First-principles data

crystal  symmetry  theory  average distance from Ir to its 8 nearest neighbors [Å]
triclinic IrCoSc8  P-1  DFT (r2SCAN)  2.746
Ti3Mn3Ir2RhSn3  Imm2  DFT (r2SCAN)  2.681